Simulation summary

TiW (No. 123) by DFT (LDA) (remark: doubtful: it includes the strain energy of another functional's geometry) -> configurational energy (Fd-3m ordering taken as zero) 113.5 meV per atom